Simulation summary

Crystal  Case  Functional  Density of states within about 0.4 eV of the Fermi energy [states/eV per atom]
damiaoite (PtIn2)  point defect Cd_In, 1 out of 16  mTASK  0.364